{"formula": "vanadium cobalt carbide (V2CoC2)", "sg": "I4/mmm", "case": "double counting: fixed, bands: pbesol, kelvin: 600", "xc": "PBEsol+DMFT at 600 K with a fixed double counting, paramagnetic", "charge gap of the paramagnetic DMFT solution [eV]": 0.0, "correlation-induced mass enhancement calculated with DMFT": 2.57, "Sommerfeld parameter γ per f.u. in dynamical mean-field theory (DMFT) [mJ/(mol K²)]": 31.9, "maximum single-axis long-lived local moment of the paramagnetic phase from DMFT [μ_B]": 0.78, "largest single-axis instantaneous local moment from dynamical mean-field theory [μ_B]": 1.73}
{"formula": "manganese titanium nitride (MnTiN)", "sg": "P4/nmm", "case": "double counting: following, bands: pbesol, kelvin: 600", "xc": "PBEsol+DMFT at 600 K, paramagnetic", "charge gap of the paramagnetic DMFT solution [eV]": 0.0, "correlation-induced mass enhancement calculated with DMFT": 3.30, "Sommerfeld parameter γ per f.u. in dynamical mean-field theory (DMFT) [mJ/(mol K²)]": 18.2, "maximum single-axis long-lived local moment of the paramagnetic phase from DMFT [μ_B]": 1.80, "largest single-axis instantaneous local moment from dynamical mean-field theory [μ_B]": 2.67}
{"formula": "Ni3CoV4Te8", "sg": "Pm", "case": "double counting: fixed, bands: pbesol, kelvin: 600", "xc": "PBEsol+DMFT at 600 K with a fixed double counting, paramagnetic", "charge gap of the paramagnetic DMFT solution [eV]": 0.0, "correlation-induced mass enhancement calculated with DMFT": 1.60, "Sommerfeld parameter γ per f.u. in dynamical mean-field theory (DMFT) [mJ/(mol K²)]": 57.5, "maximum single-axis long-lived local moment of the paramagnetic phase from DMFT [μ_B]": 0.70, "largest single-axis instantaneous local moment from dynamical mean-field theory [μ_B]": 2.09}
{"formula": "calcium nickel cobalt nitride (Ca2NiCoN2)", "sg": "Pmmm", "case": "double counting: fixed, bands: r2scan, kelvin: 600", "xc": "r²SCAN+DMFT at 600 K with a fixed double counting, paramagnetic", "charge gap of the paramagnetic DMFT solution [eV]": 0.0, "maximum single-axis long-lived local moment of the paramagnetic phase from DMFT [μ_B]": 1.00}
{"formula": "nickel palladium telluride (Ni2Pd6Te)", "sg": "Cmmm", "case": "double counting: fixed, bands: r2scan, kelvin: 600", "xc": "r²SCAN+DMFT at 600 K with a fixed double counting, paramagnetic", "charge gap of the paramagnetic DMFT solution [eV]": 0.0, "maximum single-axis long-lived local moment of the paramagnetic phase from DMFT [μ_B]": 0.71, "largest single-axis instantaneous local moment from dynamical mean-field theory [μ_B]": 1.04}
{"formula": "N4Si2V", "sg": "P63/mmc", "case": "double counting: fixed, bands: r2scan, kelvin: 600", "xc": "r²SCAN+DMFT at 600 K with a fixed double counting, paramagnetic", "charge gap of the paramagnetic DMFT solution [eV]": 0.0, "maximum single-axis long-lived local moment of the paramagnetic phase from DMFT [μ_B]": 0.53, "largest single-axis instantaneous local moment from dynamical mean-field theory [μ_B]": 1.69}
{"formula": "intermetallic LaCr2Fe2Al8", "sg": "Fmmm", "case": "double counting: fixed, bands: pbesol, kelvin: 600", "xc": "PBEsol+DMFT at 600 K with a fixed double counting, paramagnetic", "charge gap of the paramagnetic DMFT solution [eV]": 0.0, "long-time local moment from DMFT [μ_B]": 2.13, "instantaneous local moment from dynamical mean-field theory [μ_B]": 2.84}
{"formula": "Ru2O5", "sg": "C2/c", "case": "double counting: following, bands: pbesol, kelvin: 600", "xc": "PBEsol+DMFT at 600 K, paramagnetic", "charge gap of the paramagnetic DMFT solution [eV]": 0.0, "correlation-induced mass enhancement calculated with DMFT": 1.32, "Sommerfeld parameter γ per f.u. in dynamical mean-field theory (DMFT) [mJ/(mol K²)]": 12.2, "maximum single-axis long-lived local moment of the paramagnetic phase from DMFT [μ_B]": 0.35, "largest single-axis instantaneous local moment from dynamical mean-field theory [μ_B]": 1.71}